First-principles data

We ran DFT-r2SCAN on the (11-20) surface of In2S3 in R-3c (9.9 Å film) and found that its ionization energy is 6.4 eV.